DFT (r2SCAN) run on AgAsCu2Te4 in I-42m, No. 121, neutral Te vacancy (VTe), Te-rich finished: defect formation enthalpy ΔH_f = 0.96 eV
DFT (r2SCAN) run on Nb2GaC MAX phase in P63/mmc, neutral Ga vacancy, Ga-rich finished: defect formation enthalpy ΔH_f = 2.52 eV
DFT (r2SCAN) run on manganese platinum germanide (MnPt5Ge) in P4/mmm, No. 123, neutral Mn vacancy (VMn), Mn-rich finished: defect formation enthalpy ΔH_f = 3.35 eV
r2SCAN+rVV10 run on Al2O7Si2 in C2/c, No. 15, neutral Al vacancy (VAl), Al-rich finished: defect formation enthalpy ΔH_f = 14.04 eV
DFT (r2SCAN) run on calcium lanthanum tin nitride (Ca2LaSnN) in P4/mmm, No. 123, neutral N vacancy (VN), N-rich finished: defect formation enthalpy ΔH_f = 3.53 eV
DFT (r2SCAN) run on K2N2Si in Ibam, No. 72, neutral N vacancy (VN), N-rich finished: defect formation enthalpy ΔH_f = 4.38 eV
DFT (r2SCAN) run on Bi3O7Sb in P-1, No. 2, neutral O vacancy (VO), O-rich finished: defect formation enthalpy ΔH_f = 2.97 eV
DFT (r2SCAN) run on sodium copper oxide (NaCuO) in I4/mmm, No. 139, neutral O vacancy (VO), O-rich finished: defect formation enthalpy ΔH_f = 4.33 eV